Co (space group Fm-3m) (in tension along [111], other stresses relaxed) was studied in PBEsol, where its [1-10] lateral strain at a longitudinal tensile strain of 1% equals -0.2 %, its [1-10] lateral strain at a longitudinal tensile strain of 2.5% equals -0.5 %, its [1-10] lateral strain at a longitudinal tensile strain of 5% equals -0.9 %, its [1-10] lateral strain at a longitudinal tensile strain of 7.5% equals -1.3 % and its [1-10] lateral strain at a longitudinal tensile strain of 10% equals -1.6 %.